GGA-PBEsol gives the (100) face of CdFrP in P4/nmm (film thickness 15.7 Å) a calculated lowest direct bandgap of 0.278 eV. HISS+SOC gives an isolated sheet of TlCaI3 in P2_1/m (4 ML) a calculated lowest direct bandgap of 3.873 eV. HISS gives AlCdSbS in R3m a calculated lowest direct bandgap of 1.340 eV and a hole effective mass (harmonic mean over directions) of 0.245 m0. HISS+SOC gives the (001) face of SnSrF6 in Fm-3m (film thickness 4.4 Å) a calculated lowest direct bandgap of 8.831 eV.